compound, space group, system, theory, density of states within about 0.4 eV of the Fermi energy [states/eV per atom]
Mg6Rh2Pt, P-3m1, "Ir substituting for Pt, 1 in 4", HSE12, 0.197
tetragonal ZrNbSb, I4/mmm, "neutral Zr on the Nb site (ZrNb), 30-atom supercell", DFT (PBEsol), 0.552
monoclinic TaSn2SSe5, Cm, "neutral vacancy on the Se sublattice (VSe) (site 3 of 5), 27-atom supercell", r²SCAN+rVV10, 0.301
PtPdSi, Pnma, "neutral Pd-on-Pt antisite, 24-atom cell", HSE12, 0.134